Simulation summary

* Ta3WMo8(001) surface (Immm), 4.8 Å slab: PET-OMat-S (machine-learned potential) (remark: doubtful: the cell isn't fully relaxed) γ_surf 3.34 J/m2
* TaCo8 (I4/mmm): r2SCAN formation energy 0.01 eV/atom